Simulation summary

R3m-phase InGaZnO4 doped on the Ga site at Ta/(Ta + Ga) = 25 at.% (3.1×10²¹ Ta atoms/cm³), periodically doped crystal, Ga and Zn segregated by layer, neutral dopants, cell held at the pristine r2SCAN size and shape, no spin-orbit interaction
functional: LAK on r2SCAN geometries
remark: the same calculation in HSE06 missed its lab check; dopant states pin the Fermi level, so the carrier count is an estimate
optical effective mass along the c axis (undoped host, rigid bands, same electron concentration): 0.939 m_e
conductivity effective mass perpendicular to c (pristine host, rigid-band model, same electron density): 0.590 m_e

OH-terminated α-cristobalite SiO2(101) bearing 4.9 single Si–OH groups per square nanometer, O atom (in C4H10AlO4; bonded to 2 O) of the adsorbed product of the step O-AlMe(OiPr)* + O3 → O-Al(OiPr)(OOOMe)* (earlier: AlMe2(OiPr) monomer binds at O-H and loses Me as CH4), coverage = 0.61/nm2
functional: r2SCAN ΔSCF on r2SCAN+rVV10 geometries
remark: not checked against measurements; the product may have lower forms
initial-state part of the O 1s shift (relative to O bonded to 2 O in gaseous O3): -4.46 eV